Calculated properties

Crystal & Symmetry & Case & Theory & Remark & Result \\
\hline
rhombohedral YOF & R-3m & Nb on Y's site & DD-RSH-CAM & less sure for a partly filled d or f shell; the carriers may be the host's own; a charge may not be stable; the host's gap may be too wide & E(-2/0) - E_VBM 7.35 eV; E_CBM - E(-2/0) 1.18 eV; E(-3/-2) - E_VBM 7.63 eV; E_CBM - E(-3/-2) 0.89 eV; E(-4/-3) - E_VBM 8.18 eV; E_CBM - E(-4/-3) 0.35 eV \\
C & Fd-3m & Mg on C's site next to interstitial H, charge 0, spin 1/2, about Cs symmetry, nucleus: C with 3 C at 1.46 to 1.53 Å and 1 Mg at 1.80 Å, with the most spin, mean of 2 alike & HSE06 & - & carbon-13 contact hyperfine coupling 46.6 MHz; axial component b of the carbon-13 hyperfine tensor (A∥ = a + 2b) 39.2 MHz; atomic spin population (Voronoi partitioning) 0.314 electrons; s-orbital spin population in the atom's PAW sphere 0.013 electrons; net p-electron spin within the atom's projector augmented-wave sphere 0.210 electrons \\
argutite (GeO2) & - & Fe_i migration, path: the lowest for long-range travel along one line, charge +2 & HSE06 & a change of spin could lower the barrier; not checked against measurements & migration energy ΔEm 0.21 eV; ΔVm (> 0 if the migration barrier rises under compression) 4.0 Å^3 \\
2×1 reconstructed Si0.5Ge0.5(100) surface, each dimer atom bearing one H, with F substituted for H at a density of 4.9 per square nanometre & - & recoil ejection of F from the surface, kick along the outward normal to the F atom, which has 1 F-Si bond to the surface and is outermost, 1.22 nm² cell at 0 K, one trajectory after a recoil of 5.167 eV, the departing fragment being the kicked atoms with any ligands that hung on them, less any that have broken away & r2SCAN molecular dynamics & may be off, as the trajectory didn't conserve energy well & backward pull on the departing fragment at 7.72 fs 3.69 eV/Å; backward pull on the departing fragment at 16.59 fs 4.20 eV/Å; backward pull on the departing fragment at 48.09 fs -8.57 eV/Å; backward pull on the departing fragment at 67.59 fs 3.89 eV/Å; backward pull on the departing fragment at 193.59 fs 2.61 eV/Å \\
gas-phase dissociative ionization e⁻ + Ta(NtBu)F → TaF⁺ + NtBu + 2 e⁻ & - & - & CCSD(T)//ωB97X-D3(BJ) & not checked against measurements; a large triples correction & thermochemical reaction threshold ΔE(0 K) 13.72 eV \\
W & Im-3m & Ga_W at the 71° mixed 1/2⟨111⟩ dislocation, Burgers vector 1/2⟨111⟩, line along ⟨111⟩, glide plane (110), one defect per 8.2 Å of line & RPBE on PBEsol geometries & the same calculation in r2SCAN missed its lab check & defect–dislocation binding energy, positive for attraction 0.85 eV \\
SiH3Cl adsorbed on Si-terminated CoSi2(111) precovered with 5.4 Co per nm² & - & 1.12 nm² cell & rev-vdW-DF2 & an adsorbed state may be short-lived; it may split as it lands & Bader charge on the adsorbate (net) -0.12 e; adsorption-induced work function change 0.19 eV; largest harmonic frequency of the adsorbed species 2127 cm-1 \\
amorphous Ga2O3 & - & O atom (bonded to 3 Ga at 1.90 to 2.12 Å), defect-free, quenched sample 7 & HSE06 on r2SCAN geometries & such values missed their lab check; a learned potential made the glass & oxygen-17 quadrupolar coupling C_Q 5.41 MHz \\